Computed values

Ag1 Co3(100) surface (space group Pmmn, orthorhombic), slab thickness = 8.2 Å by PBE → net magnetic moment μ 1.31 μB per atom
BaSnF4 (space group P4/nmm), neutral Sn vacancy, 24-atom cell, from the pure elements by vdW-DF-cx → ΔE_f 2.56 eV
zinc-blende indium phosphide (space group F4̄3m, cubic), mercury-for-indium substitution, 1 out of 16 by PBE → theoretical max. energy gap near E_F 0.350 eV, theoretical gap between the highest occupied and lowest unoccupied levels 0.000 eV [observed: undoped InP (zincblende, F-43m): band gap 1.42 eV (direct)]
Al1 In1 N3 Sc1 (space group Cm, monoclinic) by PET-OMat-S+D3(BJ) (machine-learned potential) → mean atomic volume 13.3 Å^3/atom